DFT results

When trifluoroacetylacetone (enol) adsorbed on bare RuAl(110) (coverage 1.00 per nm², intact) is calculated with r2SCAN+rVV10 (remark: this method missed its lab check), the binding energy to the surface (negative if bound) is -2.12 eV.
When HfCl$_{4}$ on OH-terminated hexagonal La$_{2}$O$_{3}$(0001) with 10.0 OH per square nanometre (coverage 0.83 per nm², intact) is calculated with ωB97M-V//r2SCAN+rVV10 (remark: not checked against measurements; one of several forms of this termination; the surface is metastable, as it has a lower form; a bond of the surface opens), the binding energy to the surface (negative if bound) is -4.03 eV.